Calculated properties

Experiment gives FeP4 (monoclinic, P21/c) a band gap of 0.32 eV (300 K, thermal gap, twice the resistivity activation energy, resistivity vs temperature). According to hybrid DFT (HSE06), β-FeP4 in C2/c has a calculated band-gap energy of 1.73 eV.

According to hybrid DFT (HSE06), trigonal Y₂Bi₄Se₉ in P-3m1 has a calculated direct band gap of 1.01 eV.

According to r2SCAN+rVV10, Na4CrO2F3 in C2/m has a heat of formation of -2.65 eV per atom.

At the hybrid DFT (HSE06) level, orthorhombic TlNbO₃ in Ima2 shows a calculated direct band gap of 2.48 eV.